DFT results

We ran r²SCAN on Al3Ni2Lu [P6/mmm] and found that its mean Bader charge (Lu) is 1.63 e, its mean Bader charge (Ni) is -2.66 e and its mean Bader charge (Al) is 1.23 e.